PET-MAD-S 1.6 (machine-learned potential) run on Li2CaAg2As2 (space group No. 166), +1.5% uniaxial strain along [0001] finished: strain energy Es = 0.995 meV atom⁻¹, tension-positive uniaxial stress = 1.150 GPa
LDA run on CaSbO3 (space group No. 12) finished: orientationally averaged effective hole mass (harmonic average) = 1.119 mₑ